SrMg2Br6 [P-31m]; HSE06; calculated E_gap: 5.50 eV